First-principles data

crystal	space group	case	functional	remark	result
CHCHO adsorbed on Ru(10-15)	-	-	RPBE//rev-vdW-DF2	the same calculation in rev-vdW-DF2 missed its lab check	formation energy (gas-phase references: CH4, H2O, H2) 2.74 eV
two-atom system of uncharged Si and In in free space	-	lowest state found, head-on (180° c.m. scattering), c.m. energies	scalar-relativistic ωB97M-V	not checked against measurements	classical turning point at 1 eV 1.931 Å; classical turning point at 3 eV 1.799 Å; classical turning point at 10 eV 1.569 Å; classical turning point at 30 eV 1.305 Å; classical turning point at 100 eV 1.019 Å; classical turning point at 300 eV 0.789 Å
otherwise clean Si(001)-2×1 with one P atom occupying the closest equivalent top site that is not bonded to the site	-	reaction BH2* → BH* + H* (decomposition of an adsorbed fragment; the group's H moves to a surface Si atom that is three or more bonds from its site, and its B atom bonds to a surface Si atom that is two bonds from its site) at the two atoms of one dimer (Si-BH2 and Si-H), A = 2.36 nm² per surface cell	RPBE//r2SCAN+rVV10	r2SCAN+rVV10 missed its lab check on barriers; a bare dimer is flat rather than buckled in some state; its electronic state is in doubt; the surface rearranged as it relaxed	activation energy 1.82 eV; activation energy of the reverse reaction 2.05 eV
Cu atom dissolved interstitially in amorphous In2O3	-	charge state +2, EF at midgap, averaged over the lowest-energy site of each cell	r2SCAN	not checked against measurements; a learned potential made the glass	solution energy relative to bulk Cu -1.12 eV; incorporation energy relative to an isolated Cu atom -5.01 eV
Mo self-adatom at a close-packed step on Mo(110), Si impurities filling alternate edge positions	-	-	transition-state theory on r2SCAN+rVV10	this method missed its lab check on barriers; the adatom is metastable, as it's lower once it enters or rearranges the surface; the slab's magnetism may be an artefact; the added element's arrangement is assumed	per-path rate constant for hopping along the foot of the step at 25 °C 0.86 s⁻¹; per-path rate constant for hopping along the foot of the step at 100 °C 280 s⁻¹; per-path rate constant for hopping along the foot of the step at 250 °C 200000 s⁻¹; per-path rate constant for hopping along the foot of the step at 400 °C 7.9e+06 s⁻¹
F-substituted Cl:Si(100)-(2×1) (1.7 F/nm² replacing Cl, originally one Cl per dimer atom)	-	recoil ejection of F from the surface, F knocked outward at 0° to the surface normal, starting 0.44 Å below the highest atom, 1 F-Si bond to the substrate, 1.18 nm² supercell at 0 K	r2SCAN molecular dynamics	this method missed its lab check on differences between elements' cohesive energies; from the kinematics of one elastic head-on hit from behind, so not a sputtering threshold	lowest helium-ion bombardment energy capable of producing the threshold recoil 11.7 eV; lowest neon-ion bombardment energy capable of producing the threshold recoil 6.74 eV; lowest argon-ion bombardment energy capable of producing the threshold recoil 7.71 eV; lowest krypton-ion bombardment energy capable of producing the threshold recoil 11.2 eV; lowest xenon-ion bombardment energy capable of producing the threshold recoil 15.3 eV; minimum electron kinetic energy needed to reach the recoil threshold 55.3 keV
gas-phase reaction AlMe3(NH2Me) → AlMe3 + MeNH2	-	-	CCSD(T)//PBE0-D3(BJ)	-	bond dissociation energy at 298 K (as an enthalpy) 112.7 kJ mol⁻¹
CHF2⁺ + CH2⁻ channel in the electron-impact ion-pair dissociation of gas-phase CHF2CH2	-	parent molecule: 2,2-difluoroethyl radical	CCSD(T)//ωB97X-D3(BJ)	not checked against measurements	0 K thermochemical limit for the reaction 12.40 eV
orthorhombic RhSi (rhodium silicide)	Pnma	V_Si–B complex, B coordinated by 6 Rh and 2 Si, vacancy formation energy included, B referenced to α-rhombohedral boron and removed Si to elemental Si	PBEsol on rescaled r2SCAN geometries	not checked against measurements	solution energy without ZPE correction 2.04 eV
aqueous oxidation of the Si-H bond of Si(OSiH3)3-H (a cluster model of silicon's native oxide) by peracetic acid	-	multistep oxidation in 1 M etchant with 3 extra explicit solvent waters	r2SCAN-D4/SMD//B3LYP-D4	this method missed its lab check; in ωB97M-V/SMD it lies below a neighboring minimum, so is no barrier from that side	activation free energy ΔG‡ from the isolated reactants to TS1 at 25 °C (H transfer with formation of the Si-O bond) 61.0 kJ mol⁻¹
OH-terminated Cu2O(100) (5.6 bridging groups per nm², a model for native Cu oxide) relative to methyl-terminated amorphous SiO2 (2.8 Si-CH3 and 1.4 OH per nm², a model for SiOCH)	-	initial uptake of tricarbonyl(trimethylenemethane)ruthenium after the inhibitor bis(dimethylamino)dimethylsilane (100 Pa; a layer with a one-molecule gap in each cell wherever it stays, which leaves SiOCH with none), partial pressure of the precursor: 10 Pa	transition-state theory on optB88-vdW//r2SCAN+rVV10 (no better than guessing on published processes)	r2SCAN+rVV10 missed its lab check on sticking probabilities; first steps on ideal surfaces, not a film's selectivity; one patch of a glass that a learned potential made; the limits are for a further step that takes 1 s or no time; the slab may have a lower form; this approach missed its lab check on selectivity; uptake on SiOCH may be too low; uptake on oxidised Cu is rough	lower limit of log10 of the uptake rate on oxidised Cu over that on SiOCH at 150 °C -2.9; lower limit of log10 of the uptake rate on oxidised Cu over that on SiOCH at 250 °C -2.4; lower limit of log10 of the uptake rate on oxidised Cu over that on SiOCH at 350 °C -2.0; upper limit of log10 of the uptake rate on oxidized Cu over that on SiOCH at 150 °C 2.9; upper limit of log10 of the uptake rate on oxidized Cu over that on SiOCH at 250 °C 3.8; upper limit of log10 of the uptake rate on oxidized Cu over that on SiOCH at 350 °C 5.3
tetragonal (P42/nmc) HfO2 with La on 6.25% of the cation sites and compensating vacancies on 1.56% of the O sites	-	clamped to the polar phase's (001) plane at -2% biaxial strain, in its own lowest orientation, one quasi-random Hf30La2O63 cell	LDA	not checked against measurements; the tetragonal cell is distorted, and is tetragonal only on average	shortest edge length of the pseudo-cubic unit cell 4.903 Å; intermediate pseudocubic lattice constant 5.107 Å; largest pseudocubic lattice parameter 5.169 Å
N-Ga2Al dangling bond near the polar Al0.25Ga0.75N/SiO2 interfaces	-	0.8 Å into the Al0.25Ga0.75N from interface 2, the N face, (000-1), of Al0.25Ga0.75N against SiO2, total charge 0, reaction: N• + H2 → N-H + H	HISS	one path at one site in one model; not checked against measurements	TS energy referenced to the separated reactants, neutral dangling bond and gas-phase H2 0.63 eV; energy change from the isolated neutral dangling bond and gaseous H2 to the final state -0.14 eV; reaction energy at infinite separation of reactants and products -0.47 eV
corundum (aluminum oxide)	-	substitutional Rh on the Al site (Rh(Al)), spin magnetic moments of 0 and 1 μB in charge states 0 and -1, respectively	r2SCAN	-	configuration coordinate displacement ΔQ for the 0/-1 transition 1.50 amu^½ Å; maximum displacement of any atom between the q = 0 and q = -1 geometries 0.18 Å
electron-induced loss of a singly charged fluorine cation from gas-phase MgF2 leaving neutral MgF and 2 free electrons	-	-	B2GP-PLYP-D3(BJ)//ωB97X-D3(BJ)	not checked against measurements	0 K thermochemical limit for the reaction 23.29 eV
regular network O atom close to the interface in model 2 of amorphous SiO2 on amorphous InGaZnO4	-	2.9 Å into the amorphous SiO2 from interface 1, total charge +1, reaction: O-H → H on another O, sought towards the channel's middle	HSE06	one path at one site in one model; may include a change elsewhere in the stack; not checked against measurements	energy change of the reaction (products minus reactants) -2.21 eV